| formula | case | method | remark | quadrupole coupling C_Q of ¹⁷O [MHz] | field-gradient asymmetry η |
|---|---|---|---|---|---|
| amorphous InGaZnO₄ cooled from the melt at 270 K/ps | O atom (bonded to 1 In, 1 Ga and 1 Zn; 3.51 Å from the defect) at interstitial H (charge +1; as a hydroxyl; nearest metals In at 2.6 Å, In at 2.7 Å, In at 2.8 Å, Ga at 2.8 Å and Zn at 2.9 Å) | r2SCAN | such values missed their lab check; a learned potential made the glass; includes a lasting rearrangement of the glass | 4.60 | 0.80 |